First-principles data

Crystal	Symmetry	Method	Remark	Maximum zone-center phonon frequency (no LO-TO splitting) [cm-1]
NaLiTe	P4/nmm	PBE+SOC	without LO-TO splitting	348